Compound & Symmetry & Functional & Remark & net spin moment [μB/atom] \\
\hline
manganese iron chloride (Mn2FeCl7) & P1, #1 & r2SCAN+rVV10 & - & 0.50 \\
Ba2LaOsO6 & R-3 & DFT-r2SCAN & - & 0.00 \\
Ba(OH)2·H2O & Pmc2_1, #26 & DFT-r2SCAN & - & 0.00 \\
Pb2P2O7 & C2/m, #12 & DFT-PBE & - & 0.00 \\
Cs2MnBr4F2 & C2/m & r2SCAN+U & - & 0.00 \\
lutetium tin germanide (LuSnGe) & Cmcm, #63 & DFT-r2SCAN & - & 0.00 \\
calcium terbium gallium silicide (Ca2Tb3GaSi2) & Cmcm, #63 & DFT-r2SCAN & 4f moments left out; the magnetic order is undecided & 0.01 \\
uranium iridium palladium boride (U2Ir5PdB2) & P4/mmm, #123 & r2SCAN+rVV10 & - & 0.43 \\
thorium cobalt silicide (ThCo2Si2) & I4/mmm, #139 & DFT-PBE & - & 0.22 \\
TlAs2O6 & P-31m, #162 & DFT-r2SCAN & - & 0.00 \\
Li2PbSiS4 & I-42m, #121 & r2SCAN+rVV10 & - & 0.00 \\
FeZrO3F2 & C2/c, #15 & DFT-r2SCAN & - & 0.00 \\
ScHfRhPt intermetallic & F-43m, #216 & DFT-PBE & - & 0.00 \\
cesium protactinium sulfide (CsPaS3) & P6_3/mmc, #194 & DFT-r2SCAN & - & 0.00 \\
zirconium tungsten osmium silicide (Zr3WOs3Si2) & P-62m, #189 & DFT-r2SCAN & - & 0.00 \\
BOF & P21 & r2SCAN+D4 & - & 0.00 \\